First-principles data

Crystal & System & Theory & Remark & Segregation energy from a substitutional site in bulk MoSi2 (negative if bound) [eV] \\
\hline
Al substitution for Mo at the (114)[1-10] symmetric tilt GB in C11b-type MoSi2 & substitutional at a Mo site 0.5 Å from the GB plane, one solute per 0.81 nm² & r2SCAN & not checked against measurements & -1.69 \\